Computed values

[RPBE//rev-vdW-DF2] the reaction Co(CH3N(CH3)CH2CHN(CH3)CH3)Cl2* → CoCl2* + CH3N(CH3)CH2CHN(CH3)CH3* on Si-terminated CoSi2(111) (remark: this method puts whole depositions too far uphill; a bond is so stretched that an adsorbate may be little more than its pieces): ΔE_rxn (species adsorbed separately) = -0.46 eV
[scalar-relativistic ωB97M-V] an isolated pair of neutral He and Ni atoms, lowest electronic state found, relative to the separate atoms (remark: not checked against measurements): pair interaction energy at an interatomic distance of 0.05 Å = 11066.9 eV, pair interaction energy at an interatomic distance of 0.07 Å = 6964.2 eV, pair interaction energy at an interatomic distance of 0.1 Å = 4096.9 eV, pair interaction energy at an interatomic distance of 0.125 Å = 2874.9 eV, pair interaction energy at an interatomic distance of 0.15 Å = 2114.9 eV, pair interaction energy at an interatomic distance of 0.2 Å = 1235.2 eV
[r2SCAN+rVV10] amorphous SiO2 structure of typical density obtained via bond-switching moves, reaction Si-O + NH3 → Si-NH2 + H-O of one molecule with one Si-O bond, in the transition-state structure for one 1.63 Å bond of the attacked SiO4 unit, selected for a low-energy TS, the leaving O bridging 2 Si at an angle of 131° (remark: the glass is a bond-switching model): wavenumber of the imaginary mode with the remaining glass immobilised = 166 cm-1, Si–O distance (attacked atom to leaving atom) = 2.47 angstrom, distance between the attacked Si and the N of the molecule = 1.81 angstrom, r(N_mol···H_transferred) = 1.08 angstrom, distance between the leaving-group oxygen and the transferring hydrogen = 1.53 angstrom
[rev-vdW-DF2] surface reaction WOF4(ads) + SiH3(ads) → WOF3(ads) + SiH3F(ads) on W(110) (remark: this method puts whole depositions too far uphill): ΔE_rxn (species adsorbed separately) = -1.07 eV
[PBE0-D3(BJ)//ωB97X-D3(BJ)] gaseous AlH2I, name: dihydridoiodoaluminium: IP_vert = 9.71 eV, adiabatic ionization energy = 9.46 eV
[HSE] bixbyite In2O3 (Ia-3, no. 206), (F_i + F_i) complex, charge -1, spin 1/2, about C1 symmetry, nucleus: In with 1 F at 2.16 Å and 6 O at 2.16 to 2.26 Å, 2.16 Å from the atom with the most spin (remark: the isotropic part lacks core polarization): ¹¹⁵In hyperfine A-tensor eigenvalue with the smallest absolute value = -67.4 MHz, intermediate-magnitude principal value of the ¹¹⁵In hyperfine tensor = -69.7 MHz, A(¹¹⁵In) principal value (largest in magnitude) = -73.2 MHz
[LAK on r2SCAN geometries] a-InGaZnO (In:Ga:Zn = 2:1:2), In atom (neighbours O at 2.04, 2.14, 2.14, 2.27 and 2.29 Å; nearest metal In at 3.28 Å; 2.6 Å from the defect) at an O vacancy (charge +1; the missing O was bonded to 2 In, 1 Ga and 1 Zn; nearest metals Zn at 1.9 Å, In at 2.2 Å, Ga at 2.4 Å, In at 2.6 Å and Zn at 3.1 Å) (remark: not checked against measurements; a learned potential made the glass; it may ionize in a larger cell; the isotropic part lacks core polarization; this form is never the stable one in HSE06): a_iso(¹¹⁵In) = 195 MHz, ¹¹⁵In HFCC (smallest-magnitude principal component) = 189 MHz, intermediate-magnitude principal value of the ¹¹⁵In hyperfine tensor = 190 MHz, ¹¹⁵In A-tensor principal value (largest by absolute value) = 205 MHz
[RPBE//rev-vdW-DF2] H2(a) + F(a) → HF(a) + H(a) on Mo(110) (remark: not checked against measurements): ΔE_rxn (species adsorbed separately) = 0.51 eV